We ran DD-r2SCAN on an interstitial H atom neighboring a Zn-on-Al substitution in alpha-aluminum(III) oxide (R-3c) (net spin 1 μB at charge +1 and 0 μB at charge 0) (remark: such values missed their lab check) and found that its vertical PL energy, conduction band electron captured by the defect at q = +1 is 6.86 eV, its vertical optical ionization energy, electron to the conduction band, initial charge state 0 is 9.91 eV, its vertical emission energy for radiative hole capture at charge state 0 is 0.24 eV and its optical ionization energy (vertical) for hole detrapping from charge +1 is 3.29 eV.